First-principles data

When a free-standing (001) slab of polar orthorhombic (Pca21) HfO2 with 6 cation layers (polar axis c, with 2 × (O added as a peroxide) on each face per 26 Å² cell, faces named by its polarization as cut) is calculated with HSE06 on r2SCAN+rVV10 geometries (remark: not checked against measurements; the film left that phase as it relaxed, and what it became depends on the search), the surface excess energy per unit area relative to the parent crystal and gaseous O2 at 0 K, averaged over both sides is 1.979 J/m², the formation energy relative to monoclinic P21/c bulk and gas-phase O2 at 0 K is 611.7 meV per cation and the vacuum level on the side the polarization points toward minus that on the opposite side is 0.00 eV.
When a free-standing (101) film of 5 cation layers cut from non-polar orthorhombic (Pbcn) ZrO2 (indexed on a 5.0 × 5.6 × 5.2 Å cell, bare) is calculated with LDA on r2SCAN+rVV10 geometries (remark: not checked against measurements; the Pbcn crystal isn't quite a minimum; the film left that phase as it relaxed, and what it became depends on the search), the slab energy in excess of the bulk crystal divided by the total area of both surfaces is 1.494 J/m², the ΔE_tot w.r.t. the bulk P21/c phase is 954.3 meV per cation and the absolute difference in E_vac between the top and bottom surfaces is 0.84 eV.
When a free-standing (101) slab of polar orthorhombic (Pca21) Hf0.5Zr0.5O2 with 8 cation layers (polar c axis, alternating Hf and Zr planes, under +1.5% biaxial strain, clean surfaces) is calculated with r2SCAN on r2SCAN+rVV10 geometries (remark: not checked against measurements; includes the effect of the field from its faces' net charge; it may have no barrier to the lower form; only metastable), the surface excess energy per unit area, averaged over both sides and referenced to the equally strained crystal is 1.854 J/m² and the excess energy over the strain-free bulk monoclinic polymorph (P21/c) is 614.4 meV per cation.
We ran r2SCAN+rVV10 on brookite TiO2(100) (Pbca, free-standing slab, 2 cation layers) (indices defined for lattice constants 9.2, 5.4, 5.1 Å, nothing adsorbed) (remark: not checked against measurements; the film left that phase as it relaxed, and what it became depends on the search) and found that its slab energy in excess of the bulk crystal divided by the total area of both surfaces is 1.002 J/m² and its absolute difference in E_vac between the top and bottom surfaces is 0.00 eV.